crystal, system, method, remark, total spin population on the Ge atoms [electrons], total spin population on the H atoms [electrons], total spin population on the O atoms [electrons]
α-quartz GeO2, "H_i center, 0 charge state, S = 1/2, symmetry close to C1", DD-PBE0 on HSE06 geometries, this charge is never the stable one, 0.52, 0.02, 0.46